Simulation summary

* orthorhombic CoAsS in Pmn2$_1$, No. 31, hydrogen interstitial defect: HSE06 ε(1+/0) − E$_v$ 0.37 eV, E$_c$ − ε(1+/0) 0.44 eV
* rhombohedral BaTiO3 in R3m, Ru on Ti's site: r2SCAN with HSE06 band edges (remark: further charges may be stable) ε(4+/3+) − E$_v$ 0.54 eV, ε(3+/2+) − E$_v$ 0.78 eV
* laurionite-type Pb(OH)I, missing hydrogen atom: DD-RSH-CAM ε(1+/1-) − E$_v$ 0.96 eV, E$_c$ − ε(1+/1-) 3.27 eV
* MgTa2O6 in P42/mnm, W on Ta's site: r2SCAN with HSE06 band edges ε(1+/0) − E$_v$ 3.41 eV, E$_c$ − ε(1+/0) 1.00 eV, ε(0/1-) − E$_v$ 3.85 eV, E$_c$ − ε(0/1-) 0.55 eV, ε(1-/2-) − E$_v$ 3.98 eV, E$_c$ − ε(1-/2-) 0.42 eV
* Cu3POSe3 in Cm, interstitial Se: HSE06 (remark: further charges may be stable) ε(0/1-) − E$_v$ 0.33 eV, E$_c$ − ε(0/1-) 0.94 eV, ε(1-/2-) − E$_v$ 1.14 eV, E$_c$ − ε(1-/2-) 0.13 eV
* AgAlO2 in Pna21, Mn on Al's site: r2SCAN with HSE06 band edges (remark: further charges may be stable) ε(2+/1+) − E$_v$ 0.75 eV, E$_c$ − ε(1+/0) 0.76 eV
* rhombohedral Pb$_2$ZrTiO$_6$ in R3m, No. 160, nickel-on-titanium substitution: r2SCAN with HSE06 band edges (remark: this method failed its lab check on such levels) ε(2+/0) − E$_v$ 0.26 eV
* monoclinic Sr$_2$BiScO$_6$ in P2$_1$/c, No. 14, missing bismuth atom: DD-RSH-CAM ε(3+/2+) − E$_v$ 2.13 eV, E$_c$ − ε(3+/2+) 2.88 eV, ε(1-/5-) − E$_v$ 3.28 eV, E$_c$ − ε(1-/5-) 1.72 eV